With DFT-r2SCAN, we obtain for trigonal Ag4Zn7Ga [P-3m1] (remark: metallic, and in good metals electrons carry most of the heat) a bulk modulus divided by modulus of rigidity of 5.60, a speed of longitudinal sound waves of 3.71 km/s, a sound velocity vT (shear mode) of 1.41 km/s, a mean acoustic wave velocity of 1.60 km/s, a Debye temp. of 191 K and a glass limit of κ_lat of 0.58 W m⁻¹ K⁻¹. Calculations on In2S3 [I41md] with DFT-r2SCAN yield an electronic band gap at the r2SCAN level without SOC of 2.30 eV. Measurements on In2S3 (β, I41/amd) find a band gap of 2.1 eV (indirect). With DFT-r2SCAN, we obtain for PrMg3 [Fm-3m] a Fermi-level DOS projected onto Pr 5d orbitals (per eV per Pr atom) of 1.07. With DFT-HSE06, we obtain for monoclinic BaMnBr6 [C2/c] a calculated band gap Eg of 0.79 eV. Calculations on monoclinic Zr3CuGa3 [C2/m] with DFT-r2SCAN yield an average atomic basin volume of zirconium from Bader analysis of 16.2 Å³, an average atomic basin volume of copper from Bader analysis of 16.1 Å³ and an average atomic basin volume of gallium from Bader analysis of 20.5 Å³. Calculations on tetragonal Y2AuIn8 [P4/mmm] with DFT-r2SCAN yield a colour parameter L* of 86, an a* of 0.00, a CIE b* of 1 and a metric chroma C*ab of 1. Calculations on C22H28N2O2S2 [C2] with r2SCAN+rVV10 shifted to the HSE06 gap yield a n(0) of 1.72, an electronic contribution to the dielectric constant of 2.95, a refractive index at 589 nm of 1.75, a static electronic birefringence of 0.171, a Δn at 589 nm of 0.188 and an Abbe number (νd) of 34. With DFT-r2SCAN, we obtain for monoclinic Ir3Zn7 [C2/m] an elastic constant C11 of 270 GPa, an elastic constant C12 of 142 GPa, an elastic constant C13 of 106 GPa, an elastic constant C22 of 237 GPa, an elastic constant C23 of 140 GPa and an elastic constant C33 of 293 GPa. Calculations on KCrP2O7 [P21/c] with r2SCAN+U yield an enthalpy of formation of -2.56 eV/atom. Calculations on monoclinic Ba3SrPt [C2/m] with r2SCAN+rVV10 yield a product of resistivity and electron mean free path along the least favourable axis of 66.4 ×10⁻¹⁶ Ω m² and a transport spin polarization of 21 %. With r2SCAN+rVV10, we obtain for orthorhombic La3SnO [Cmmm] a G of 34.0 GPa, an elastic modulus of 87.0 GPa, a Poisson coefficient of 0.28, a volumetric mass density of 7.04 g/cm3, a hydrostatic bulk modulus of 64.7 GPa and an A^U of 0.29. Calculations on monoclinic K3PmTb2Se6 [C2/m] with r2SCAN+rVV10 yield an a-axis hole effective mass of 0.51 m_e, a hole effective mass along the b axis of 0.51 m_e and a hole effective mass perpendicular to the ab plane of 2.8 m_e. Calculations on trigonal DyAl3Cl12 [P3112] with r2SCAN+rVV10 yield a density of states effective mass for electrons of 12 m_e, a Nc at 300 K of 1.1e+21 cm^-3, an energy separation between the two lowest conduction bands of 0.00 eV, a mh of 39 m_e, a valence-band density-of-states effective mass of 14 m_e and an effective DOS Nv (T = 300 K) of 1.3e+21 cm^-3. Calculations on ScMn7Fe5 [Cm] with DFT-r2SCAN yield a plasma frequency of 2.04 eV, a √⟨v_F²⟩ of 1.94 ×10⁵ m/s, a product of electrical resistivity ρ and carrier mean free path λ of 27.5 ×10⁻¹⁶ Ω m², a lowest Drude plasma frequency of 1.81 eV, a largest principal plasma frequency of 2.18 eV and a product of resistivity and electron mean free path along the most favourable axis of 24.7 ×10⁻¹⁶ Ω m². With r2SCAN+rVV10, we obtain for monoclinic C18H11BF2N2O2 [P21] an average atomic basin volume of carbon from Bader analysis of 10.3 Å³, an average atomic basin volume of hydrogen from Bader analysis of 6.2 Å³, an average atomic basin volume of boron from Bader analysis of 1.1 Å³, an average atomic basin volume of oxygen from Bader analysis of 14.7 Å³, an average atomic basin volume of nitrogen from Bader analysis of 11.9 Å³ and an average atomic basin volume of fluorine from Bader analysis of 16.3 Å³. Calculations on tetragonal Sr5Pd2Au [I4/mcm] with DFT-r2SCAN yield a Pd–Pd nearest-neighbor distance of 2.78 Å, a dNN(Sr–Pd) of 3.21 Å and a dNN(Sr–Au) of 3.47 Å. Calculations on trigonal LiAcPt2Sn2 [P-3m1] with DFT-r2SCAN yield a product of resistivity and electron mean free path along the least favourable axis of 33.5 ×10⁻¹⁶ Ω m². With DFT-r2SCAN, we obtain for cubic Ba2Sr6RhPt [Fm-3m] a D(EF) of 0.64 per eV per atom. With DFT-r2SCAN, we obtain for monoclinic SrBiF7 [P21/m] an electron effective mass at 7° from c* of 0.93 m_e, an electron effective mass along [010] of 1.0 m_e and an electron effective mass along a direction 7° from [100] of 1.0 m_e. With DFT-r2SCAN, we obtain for DyIrGe2 [Immm] a plasma frequency of 3.28 eV, a √⟨v_F²⟩ of 5.32 ×10⁵ m/s, a product of electrical resistivity ρ and carrier mean free path λ of 25.9 ×10⁻¹⁶ Ω m², a lowest Drude plasma frequency of 2.30 eV, a largest principal plasma frequency of 4.59 eV and a product of resistivity and electron mean free path along the most favourable axis of 13.4 ×10⁻¹⁶ Ω m². With r2SCAN+rVV10, we obtain for monoclinic InSbS3 [C2/m] an average electron effective mass of 0.52 m_e. Calculations on monoclinic Ca2PtGa2 [C2/m] with DFT-r2SCAN yield a real relative permittivity (n² − k²) at 633 nm of -2.6 and an optical dielectric constant (imaginary part, 633 nm) of 14. Calculations on orthorhombic Sr3Mg3Ag2 [Pnma] with DFT-r2SCAN yield a Fermi-level DOS projected onto Sr 4d orbitals (per eV per Sr atom) of 0.93 and a Fermi-level DOS projected onto Ag 4d orbitals (per eV per Ag atom) of 0.031. Calculations on Na2ZnInF8 [P2/m] with r2SCAN shifted to the HSE06 gap yield a n(0) of 1.63, an electronic contribution to the dielectric constant of 2.67, a refractive index at 589 nm of 2.14, a static electronic birefringence of 0.210, a Δn at 589 nm of 0.296 and a direct absorption onset at α = 1 μm⁻¹ of 1.88 eV.